Simulation summary

SnGeSe2 (Pmc21), sheet, 1 layer / rev-vdW-DF2 / reciprocal of the direction-averaged inverse hole effective mass: 0.204 m₀
Pd3PtTe4, (10-10) slab, thickness ≈ 7 Å, Se substituted for the outermost Te / r²SCAN+D3(BJ)-ATM / electronic DOS in a window of about ±0.2 eV centered on the Fermi energy: 0.634 states/eV per atom
HfTa4C5 (R-3m, No. 166) / r²SCAN+rVV10 / electronic DOS in a window of about ±0.4 eV centered on the Fermi energy: 0.268 states/eV per atom
ordered CrMo0.75W0.25N2 (P-3m1, No. 164) / r2SCAN meta-GGA (remark: doubtful: the cell and its end members may not have kept one structure) / energy relative to the composition-weighted average of CrMoN2 and CrWN2 in their P-3m1 forms: -1.993 meV per atom
Si(001) surface (C2/m, No. 12), 4.7 Å film with H-terminated surfaces / DFT (PBEsol) / film thickness t between the outermost non-hydrogen atom centers: 4.324 Å / closest contact distance among atoms other than hydrogen: 2.331 Å
hexagonal La2O2S(10-11) surface (P-3m1, No. 164), 9.3 Å thick film / DFT (PBEsol) / CBM depth below vacuum: 2.00 eV
ordered Sc0.75Ga0.5Al0.75BN3 (P3, No. 143) / DFT (PBEsol) (remark: doubtful: the cell and its end members may not have kept one structure) / energy relative to the composition-weighted average of ScGa2AlN4 and ScB2AlN4 in their P3m1 forms: -19.39 meV per atom
Al2TeSe, Sb substituting for Se in a sheet, 1 in 9 / PBE0@PBE (remark: doubtful) / CBM depth below vacuum: 4.42 eV
ordered In0.75Ga0.25N (P3m1, No. 156), neutral nitrogen vacancy (V_N) (site 3 of 4), 32-atom supercell / HSE06+D3(BJ) / calculated widest band gap in the vicinity of the Fermi level: 1.220 eV / calculated energy of the lowest unoccupied state relative to the highest occupied state: 0.000 eV / cell spin magnetic moment: 0.998 μB / maximum local spin moment: 0.095 μB
ordered Ge0.25Si0.75 (P21/m, No. 11), neutral silicon self-interstitial (Si_i), supercell of 32 atoms, under germanium-rich conditions / DFT-LDA (remark: doubtful: it includes the strain energy of another functional's geometry) / ΔE_f: 2.87 eV
Ti3B2Si (P63/mmc, No. 194) / SCAN / electronic DOS in a window of about ±0.4 eV centered on the Fermi energy: 0.535 states/eV per atom
ordered GaP0.5As0.25Sb0.25 (R3m, No. 160), neutral gallium vacancy (V_Ga) (next to 3 P and 1 Sb), supercell size: 32 atoms, reference: pure elements / r2SCAN meta-GGA (remark: doubtful: it includes the strain energy of another functional's geometry) / ΔE_f: 3.36 eV
Ti2SeS (Imm2), (100) surface, 8.4 Å film / DFT (PBE) / average nearest-neighbour interatomic distance: 2.480 Å / height difference between the highest and lowest nuclei in the film: 7.466 Å / closest atom–atom distance: 2.409 Å
BaSrNb2O6 (Fm-3m), Y substituting for Sr, 1 in 4 / PET-OMat-S (machine-learned potential) / energy of substitution: 1.19 eV
CoSO (P3m1, No. 156), neutral boron interstitial defect (B_i), supercell size: 27 atoms, reference: pure elements / DFT (PBEsol) (remark: doubtful: it includes the strain energy of another functional's geometry) / ΔE_f: -3.80 eV
As2SeS2 (Cm) / PBE+D4 / reciprocal of the direction-averaged inverse hole effective mass: 0.282 m₀ / ω_max(Γ) of the simulation cell: 325.8 cm^-1
tetragonal SnO, two-dimensional crystal, 3-layer slab / rev-vdW-DF2 / cleavage energy E_cl: 0.42 J m⁻²
ordered Hf0.75Ti0.25C (P4/mmm, No. 123) / PET-MAD-S 1.6 (machine-learned potential) (remark: without LO-TO splitting) / maximum zone-center phonon frequency (no LO-TO splitting): 693 cm^-1
W5Mo2 (Fmmm), (100) surface, 6.4 Å film / DFT (PBE) / surface energy per unit area: 3.69 J m⁻²
Ga2TeSe (P63mc), sheet, 1 layer / DFT-LDA / reciprocal of the direction-averaged inverse hole effective mass: 0.179 m₀
pyrite-type CdSe2(001) surface, 13.5 Å thick film / PET-OMat-S (machine-learned potential) / surface energy per unit area: 0.15 J m⁻²
Mg4AsCl5 (P-62m, No. 189) / DFT (PBEsol) / formation energy: -1.46 eV/atom
HfGeZrTiO8 (P2) / revTPSS (remark: doubtful) / CBM effective mass: 1.23 m₀
BiSb3(11-20) surface (R3m, No. 160), 6.6 Å thick film / PBE+D3 / CBM depth below vacuum: 4.10 eV
La3YZr4O14 (R-3m) / r2SCAN meta-GGA (remark: doubtful: the cell and its end members may not have kept one structure) / energy relative to the composition-weighted average of La2Zr2O7 and Y2Zr2O7 in their Fd-3m forms: 2.322 meV per atom
NbC, (001) slab, thickness ≈ 11 Å, Hf substituted for the outermost Nb / WC / electronic DOS in a window of about ±0.2 eV centered on the Fermi energy: 0.320 states/eV per atom
CoCu2 (P-3m1) / DFT (PBE) / net spin moment: 0.52 μ_B/atom
Ta2Si (I4/mcm), neutral Si vacancy, 24-atom cell, Ta-rich / PET-MAD-S 1.6 (machine-learned potential) / ΔE_f: 1.30 eV
Ta2CN (P3m1) / DFT-LDA (remark: doubtful: it includes the strain energy of another functional's geometry) / formation energy: -0.62 eV/atom
K2PtF6 (P-3, No. 147), neutral hydrogen interstitial defect (H_i), supercell size: 27 atoms, reference: pure elements / WC (remark: doubtful: it includes the strain energy of another functional's geometry) / ΔE_f: 0.16 eV
Ge5Si (Cm, No. 8), +1.5% in-plane biaxial strain, (11-20)-oriented (pseudocubic {110}) / revTPSS / calculated energy of the lowest unoccupied state relative to the highest occupied state: 0.024 eV
CuPt-ordered Ga0.5In0.5Sb (R3m, No. 160) / DFT-LDA / mean atomic volume: 30.6 Å³ per atom